First-principles data

With ωB97X-D3(BJ), we obtain for gaseous ZrF4(AsH3)⁺ (doublet, in loosely held pieces, cation of: (arsine)tetrafluorozirconium) a shortest Zr-F distance of 1.878 Å and a Zr-As distance of 4.422 Å.
With PBEsol on r2SCAN geometries, we obtain for Co$_\text{Mo}$ in molybdenum nitride MoN (Pnma) (remark: not checked against measurements; the perfect host can distort, which makes this less sure) a solution energy (against bulk Co and bulk Mo) of 1.63 eV.